Calculations on tetragonal CaHfPt2 in P4/mmm with r²SCAN yield an average volume per atom of 20.0 Å3/atom.

Calculations on triclinic C9H25NOPbSi2 in P-1 with r2SCAN+rVV10 yield an average volume per atom of 9.7 Å3/atom.

With r²SCAN, we obtain for tetragonal Ta4Mo3Cr in P4/mmm an average volume per atom of 16.2 Å3/atom.

With r²SCAN, we obtain for orthorhombic PtZr6N4 in Cmcm an average volume per atom of 14.4 Å3/atom.